Relaxed structures from a DFT study of an ordered monolayer of the carboxylic acid C11H5F17O2 (R-COOH → RCOO* + ½ H2, R = 1H,1H,2H,2H-perfluorodecyl) on bare Al(111)

They can include metastable forms, forms that only their symmetry keeps from distorting, and reference structures, such as a clean host or a free molecule. Many lattices were held, and may come from another functional. Learned potentials proposed many of the starting structures, and made any amorphous part.

A slab (16 Al, 11 C, 17 F, 4 H and 2 O atoms), relaxed in rev-vdW-DF2 with the first 8 atoms held:
50
Lattice="-5.6405 0 0 0 -4.8848 0 0 0 42" pbc="T T F"
Al -2.82 -3.257 1
Al 0 -3.257 1
Al -4.23 -0.814 1
Al -1.41 -0.814 1
Al -4.23 -4.071 3.303
Al -1.41 -4.071 3.303
Al -2.82 -1.628 3.303
Al 0 -1.628 3.303
Al -4.227 -2.398 5.64
Al -1.416 -2.398 5.64
Al -2.824 -0.002 5.672
Al -0.001 -0.021 5.701
Al -2.822 -3.191 7.935
Al 0 -3.195 7.851
Al -4.213 -0.751 8.207
Al -1.426 -0.753 8.186
O -4.515 -0.797 10.11
O -1.138 -0.805 10.091
C -0.011 -0.901 10.689
H -1.736 -2.496 12.134
C -0.006 -1.164 12.169
H -4.857 -1.907 12.368
H -2.113 -0.832 12.627
C -1.361 -1.631 12.707
H -5.322 -0.238 12.679
F -2.995 -3.586 14.188
C -1.211 -2.033 14.16
F -0.33 -3.101 14.258
F -3.456 -1.461 14.64
C -2.546 -2.463 14.844
F -0.671 -0.991 14.877
C -2.452 -2.751 16.383
F -4.239 -4.325 16.471
F -1.529 -3.738 16.57
F -4.71 -2.198 16.916
F -2.017 -1.609 16.987
C -3.79 -3.192 17.08
C -3.636 -3.467 18.622
F -5.571 -4.86 18.731
F -2.784 -4.518 18.794
F -3.098 -2.359 19.202
F -0.162 -2.731 19.322
C -4.971 -3.814 19.37
C -4.77 -4.221 20.876
F -4.236 -0.589 20.923
F -1.365 -0.161 21.14
F -3.914 -3.354 21.489
C -0.442 -4.251 21.725
F -0.955 -3.012 21.879
F -0.15 -4.751 22.946

A slab (16 Al, 11 C, 17 F, 4 H and 2 O atoms), relaxed in rev-vdW-DF2 with the first 8 atoms held:
50
Lattice="2.8203 4.8848 0 -2.8203 4.8848 0 0 0 42" pbc="T T F"
Al 0 1.628 1
Al -1.41 4.071 1
Al 1.41 4.071 1
Al 0 6.513 1
Al 0 3.257 3.303
Al -1.41 5.699 3.303
Al 1.41 5.699 3.303
Al 0 8.141 3.303
Al 1.4 2.444 5.651
Al -1.393 2.451 5.666
Al -2.788 4.903 5.722
Al -0.002 4.875 5.651
Al -0.024 6.498 7.922
Al 1.347 4.03 7.953
Al -0.055 1.61 8.329
Al -1.446 4.03 8.318
O 0.163 1.394 10.223
O -1.495 4.339 10.22
C -1.937 5.389 10.801
H 0.211 4.371 12.17
C -1.549 5.658 12.229
H -1.055 6.647 12.226
H 0.35 0.903 12.823
C -0.637 4.592 12.839
H -1.184 3.652 13.005
F 0.746 6.178 13.948
F 1.832 3.723 14.236
C -0.097 5.093 14.164
C 0.708 4.028 14.972
F -1.134 5.541 14.952
F -0.069 2.908 15.055
F 1.986 5.512 16.315
C 1.144 4.444 16.421
F 0.145 7.797 16.584
F 0.023 4.804 17.112
C 1.865 3.341 17.264
F 1.006 2.292 17.411
F -1.945 3.943 18.706
C -0.482 8.734 18.709
F 1.829 5.089 18.964
F -0.453 6.523 19.585
F 0.549 2.88 19.949
C -0.908 7.779 19.875
F -1.813 3.17 21.272
C -0.35 8.175 21.283
F 2.142 4.588 21.56
F -0.654 5.986 22.239
C -0.878 7.3 22.469
F 0.622 2.606 22.671
F -0.214 7.663 23.59

A slab (16 Al, 11 C, 17 F, 4 H and 2 O atoms), relaxed in rev-vdW-DF2 with the first 8 atoms held:
50
Lattice="-5.6405 0 0 0 -4.8848 0 0 0 42" pbc="T T F"
Al -2.82 -3.257 1
Al 0 -3.257 1
Al -4.23 -0.814 1
Al -1.41 -0.814 1
Al -4.23 -4.071 3.303
Al -1.41 -4.071 3.303
Al -2.82 -1.628 3.303
Al 0 -1.628 3.303
Al -1.4 -2.451 5.633
Al -2.842 -0.01 5.641
Al -5.61 -4.849 5.653
Al -4.269 -2.397 5.73
Al -2.803 -3.308 7.906
Al -1.394 -0.828 7.88
Al -5.64 -3.283 8.171
Al -4.199 -0.83 8.233
O -5.55 -3.032 10.075
O -4.314 -1.138 10.138
C -4.936 -2.102 10.706
C -4.897 -2.185 12.209
H -0.9 -3.614 12.252
H -4.07 -2.879 12.454
H -4.631 -1.203 12.624
H -1.361 -1.958 12.73
C -0.567 -2.719 12.801
F -2.127 -4.669 14.335
C -0.371 -3.086 14.259
F -5.105 -4.132 14.355
F -2.617 -2.547 14.771
F -5.478 -2.022 14.946
C -1.687 -3.532 14.972
C -1.57 -3.804 16.513
F -3.365 -0.483 16.627
F -0.645 -4.791 16.696
F -3.818 -3.24 17.083
F -1.125 -2.658 17.102
C -2.9 -4.239 17.232
C -2.728 -4.517 18.773
F -4.671 -1.011 18.906
F -1.881 -0.689 18.934
F -2.173 -3.413 19.347
C -4.056 -4.854 19.538
F -4.88 -3.765 19.5
C -3.844 -0.377 21.042
F -3.307 -1.628 21.086
F -0.44 -1.197 21.318
F -2.987 -4.391 21.649
C -5.151 -0.408 21.9
F -0.018 -4.053 22.065
F -4.851 -0.915 23.117

A slab (20 Al, 11 C, 17 F, 4 H and 2 O atoms), relaxed in rev-vdW-DF2 with the first 10 atoms held:
54
Lattice="-7.0507 2.4424 0 0 -4.8848 0 0 0 42" pbc="T T F"
Al -2.82 -3.257 1
Al 0 -3.257 1
Al -4.23 -0.814 1
Al -1.41 -0.814 1
Al -5.64 1.628 1
Al -1.41 -4.071 3.303
Al -5.64 -1.628 3.303
Al -2.82 -1.628 3.303
Al 0 -1.628 3.303
Al -4.23 0.814 3.303
Al -1.436 -2.465 5.613
Al -5.627 -0.022 5.635
Al -2.86 0.014 5.632
Al -7.045 2.432 5.625
Al -4.2 -2.427 5.713
Al -1.444 -0.826 7.9
Al -0.028 -3.304 7.967
Al -5.671 1.565 7.965
Al -2.827 -3.296 8.284
Al -4.289 -0.845 8.268
O -2.865 -2.98 10.185
O -4.107 -1.088 10.162
C -3.388 -1.961 10.762
H -1.485 -0.293 11.705
H -0.902 -1.966 11.947
C -3.063 -1.735 12.211
C -1.613 -1.208 12.31
H -3.77 -1.005 12.63
H -3.147 -2.685 12.759
F -6.652 -1.708 13.355
F -6.039 1.049 13.46
C -1.299 -0.876 13.753
C -6.867 1.993 14.016
F -2.109 0.161 14.178
F -1.579 -1.963 14.554
F -4.816 -1.057 15.236
F -4.156 -3.176 15.281
C -6.491 2.155 15.533
C -5.018 -2.269 15.83
F -0.29 -4.258 16.084
F -6.681 0.947 16.137
F -2.826 -0.704 16.966
F -2.405 -2.848 17.351
C -4.689 -2.153 17.366
C -3.198 -1.793 17.698
F -5.493 -1.196 17.917
F -4.962 1.532 17.952
F -0.733 -0.643 18.822
C -2.952 -1.462 19.214
F -3.454 -0.224 19.479
F -0.915 -2.693 19.599
C -1.446 -1.453 19.637
F -3.592 -2.372 20.004
F -1.357 -0.984 20.902

A slab (20 Al, 11 C, 17 F, 4 H and 2 O atoms), relaxed in rev-vdW-DF2 with the first 10 atoms held:
54
Lattice="-7.0507 2.4424 0 0 -4.8848 0 0 0 42" pbc="T T F"
Al -2.82 -3.257 1
Al 0 -3.257 1
Al -4.23 -0.814 1
Al -1.41 -0.814 1
Al -5.64 1.628 1
Al -1.41 -4.071 3.303
Al -5.64 -1.628 3.303
Al -2.82 -1.628 3.303
Al 0 -1.628 3.303
Al -4.23 0.814 3.303
Al -1.407 -2.453 5.629
Al -4.271 -2.428 5.631
Al -2.845 -0.018 5.614
Al -7.038 2.417 5.636
Al -5.615 0.019 5.715
Al -2.864 -3.275 7.915
Al -0.029 -3.333 7.963
Al -1.43 -0.868 7.977
Al -4.228 -0.853 8.231
Al -5.694 1.59 8.37
O -4.364 -0.652 10.128
O -5.579 1.25 10.28
C -5.02 0.219 10.794
H -4.177 -1.928 12.122
C -5.212 -0.042 12.268
F -2.6 0.615 12.323
H -6.245 -0.427 12.367
F -1.9 -1.479 12.513
C -4.241 -1.083 12.823
H -5.191 0.908 12.822
C -2.81 -0.57 13.006
H -4.606 -1.472 13.785
F -0.798 -3.529 14.202
F -0.121 -0.752 14.337
C -2.465 -0.31 14.507
C -1.008 0.164 14.834
F -3.34 0.648 14.96
F -2.704 -1.471 15.195
F -5.964 -0.556 15.954
F -5.429 -2.688 16.254
C -0.693 -4.538 16.368
C -6.255 -1.683 16.67
F -1.519 -3.579 16.874
F -0.94 -0.832 17.006
F -3.967 -0.163 17.674
F -3.729 -2.295 18.248
C -5.95 -1.394 18.187
C -4.43 -1.152 18.493
F -6.646 -0.284 18.563
F -6.37 -2.451 18.939
C -4.104 -0.726 19.963
F -2.764 -0.558 20.061
F -4.707 0.437 20.285
F -4.489 -1.677 20.839

A slab (20 Al, 11 C, 17 F, 4 H and 2 O atoms), relaxed in rev-vdW-DF2 with the first 10 atoms held:
54
Lattice="-7.0507 2.4424 0 0 -4.8848 0 0 0 42" pbc="T T F"
Al -2.82 -3.257 1
Al 0 -3.257 1
Al -4.23 -0.814 1
Al -1.41 -0.814 1
Al -5.64 1.628 1
Al -1.41 -4.071 3.303
Al -5.64 -1.628 3.303
Al -2.82 -1.628 3.303
Al 0 -1.628 3.303
Al -4.23 0.814 3.303
Al -4.256 -2.465 5.611
Al -1.396 -2.468 5.639
Al -5.681 0.012 5.626
Al -2.813 -0.013 5.626
Al -7.024 -2.426 5.717
Al -4.273 -0.834 7.895
Al -2.85 -3.31 7.967
Al -1.452 -0.887 7.977
Al -5.663 1.577 8.227
Al -0.07 -3.298 8.323
O -5.693 1.854 10.118
O -6.901 -1.123 10.223
C -6.194 -2.044 10.763
H -3.941 -2.831 11.773
C -5.901 -1.984 12.239
H -3.883 -1.15 12.368
C -4.386 -2.122 12.489
H -6.297 -1.052 12.662
H -6.44 2.058 12.709
F -2.012 -3.664 13.453
C -4.116 -2.648 13.88
F -2.036 -1.504 13.942
F -4.635 0.955 13.997
C -2.601 -2.714 14.251
F -4.747 -1.87 14.827
F -0.564 -4.625 15.518
F -7.046 -0.037 15.488
C -2.305 -3.024 15.764
C -0.812 -3.405 16.076
F -3.102 0.826 16.156
F -2.636 -1.915 16.486
F -5.819 -2.695 17.371
F -5.201 -0.561 17.407
C -0.478 -3.481 17.613
C -6.057 -1.48 17.943
F -1.341 -4.373 18.181
F -0.681 -2.253 18.17
F -3.915 -3.153 19.198
F -3.403 -1.03 19.421
C -5.741 -1.602 19.473
C -4.262 -1.997 19.805
F -6.55 -2.552 20.022
F -5.982 -0.408 20.089
F -4.158 -2.161 21.144

A slab (24 Al, 11 C, 17 F, 4 H and 2 O atoms), relaxed in rev-vdW-DF2 with the first 12 atoms held:
58
Lattice="-1.4101 7.3272 0 -5.6405 0 0 0 0 42" pbc="T T F"
Al -5.641 1.628 1
Al -2.82 1.628 1
Al -4.23 4.071 1
Al -1.41 4.071 1
Al -5.641 6.513 1
Al -2.82 6.513 1
Al -4.23 0.814 3.303
Al -1.41 0.814 3.303
Al -5.641 3.257 3.303
Al -2.82 3.257 3.303
Al -4.23 5.699 3.303
Al -1.41 5.699 3.303
Al -4.233 2.426 5.615
Al -5.661 4.876 5.628
Al -2.802 4.86 5.637
Al -4.228 7.31 5.646
Al -0.006 0.013 5.651
Al -1.379 2.458 5.69
Al -4.261 4.037 7.939
Al -2.862 1.573 7.962
Al -5.669 6.477 8.01
Al -2.849 6.466 8.017
Al -5.651 1.57 8.287
Al -1.456 4.046 8.331
O -5.776 1.828 10.174
O -1.327 3.752 10.232
C -0.72 2.781 10.799
F -5.588 5.683 12.107
C -0.711 2.676 12.301
H -1.355 1.81 12.542
H -5.339 2.373 12.607
H -2.081 4.349 12.593
C -1.208 3.891 13.084
C -5.803 4.979 13.268
F -4.574 4.442 13.636
F -3.16 0.29 13.732
F -1.679 6.666 13.971
H -1.521 3.561 14.085
C -6.203 5.986 14.393
C -5.133 7.039 14.836
F -4.88 1.796 14.915
F -6.529 5.257 15.51
F -4.155 6.403 15.543
C -4.319 0.856 15.738
F -2.117 1.774 15.929
F -3.462 3.906 16.241
F -5.286 0.342 16.548
C -3.262 1.57 16.649
C -3.767 2.964 17.179
F -5.122 2.921 17.333
F -2.98 0.759 17.706
F -2.562 5.686 18.1
F -1.805 3.157 18.535
C -3.148 3.4 18.547
F -4.645 5.274 18.686
C -3.353 4.918 18.877
F -3.724 2.669 19.542
F -3.031 5.14 20.17

A slab (24 Al, 11 C, 17 F, 4 H and 2 O atoms), relaxed in rev-vdW-DF2 with the first 12 atoms held:
58
Lattice="-8.4608 0 0 0 -4.8848 0 0 0 42" pbc="T T F"
Al -5.641 -3.257 1
Al -2.82 -3.257 1
Al 0 -3.257 1
Al -7.051 -0.814 1
Al -4.23 -0.814 1
Al -1.41 -0.814 1
Al -7.051 -4.071 3.303
Al -4.23 -4.071 3.303
Al -1.41 -4.071 3.303
Al -5.641 -1.628 3.303
Al -2.82 -1.628 3.303
Al 0 -1.628 3.303
Al -5.65 -4.883 5.655
Al -2.818 -4.867 5.68
Al -8.427 -4.841 5.73
Al -7.083 -2.404 5.665
Al -4.218 -2.425 5.676
Al -1.393 -2.447 5.677
Al -5.647 -3.224 7.957
Al -1.422 -0.838 7.995
Al -2.84 -3.263 8.08
Al -4.217 -0.803 8.053
Al -0.026 -3.248 8.345
Al -7.037 -0.804 8.261
O -7.151 -0.576 10.164
O -8.321 -3.526 10.253
C -7.725 -4.514 10.804
F -5.137 -3.986 11.904
C -7.748 -4.602 12.309
H -6.717 -1.611 12.316
F -4.431 -1.162 12.317
H -0.289 -0.102 12.576
H -7.688 -3.588 12.73
C -5.253 -0.16 12.783
C -6.698 -0.667 12.88
F -2.815 -3.34 13.324
H -6.929 -0.898 13.929
F -2.479 -0.555 13.955
C -4.689 -4.567 14.163
C -3.147 -4.283 14.25
F -5.375 -3.426 14.507
F -0.709 -2.65 14.875
F -4.979 -0.644 15.095
F -0.464 -4.766 15.489
C -2.653 -3.801 15.67
C -1.095 -3.591 15.788
F -3.265 -2.621 15.968
F -7.11 -1.991 16.454
F -3.017 -4.731 16.601
F -6.888 -4.119 17.05
C -0.608 -3.131 17.213
C -7.517 -2.944 17.342
F -1.203 -1.94 17.513
F -0.991 -4.059 18.137
F -5.678 -2.317 18.691
C -7.016 -2.503 18.759
F -7.594 -1.346 19.146
F -7.274 -3.451 19.683

A slab (24 Al, 11 C, 17 F, 4 H and 2 O atoms), relaxed in rev-vdW-DF2 with the first 12 atoms held:
58
Lattice="-1.4101 7.3272 0 -5.6405 0 0 0 0 42" pbc="T T F"
Al -5.641 1.628 1
Al -2.82 1.628 1
Al -4.23 4.071 1
Al -1.41 4.071 1
Al -5.641 6.513 1
Al -2.82 6.513 1
Al -4.23 0.814 3.303
Al -1.41 0.814 3.303
Al -5.641 3.257 3.303
Al -2.82 3.257 3.303
Al -4.23 5.699 3.303
Al -1.41 5.699 3.303
Al -4.239 2.412 5.636
Al -1.414 2.416 5.648
Al -5.648 4.886 5.656
Al -2.81 4.889 5.659
Al -4.228 7.28 5.683
Al -1.408 7.297 5.653
Al -5.661 1.624 8.014
Al -2.835 1.642 7.965
Al -4.252 4.073 7.971
Al -1.422 4.07 8.038
Al -5.668 6.502 8.366
Al -2.821 6.478 8.387
O -3.122 6.559 10.279
O -5.384 6.658 10.26
C -4.254 6.725 10.855
F -4.663 4.102 12.229
C -4.241 7.091 12.316
H -2.204 0.668 12.408
H -3.851 0.02 12.63
H -2.679 5.644 12.816
C -3.635 6.012 13.225
C -4.562 4.823 13.4
F -5.847 5.235 13.727
F -5.709 2.187 13.915
F -2.968 3.206 14.105
H -3.435 6.442 14.216
C -4.099 3.855 14.534
C -5.134 2.779 15.006
F -3.938 0.714 15.069
F -3.778 4.614 15.632
F -6.108 3.394 15.736
C -4.492 1.653 15.898
F -1.038 0.714 16.157
F -6.699 5.93 16.445
F -3.511 2.192 16.674
C -5.516 0.935 16.845
C -6.4 6.879 17.377
F -5.044 6.941 17.52
F -5.776 1.755 17.902
F -1.957 4.158 18.311
C -1.366 6.445 18.752
F -2.709 6.69 18.752
F -5.51 4.572 18.885
C -1.161 4.927 19.083
F -6.421 7.177 19.741
F -1.477 4.707 20.378
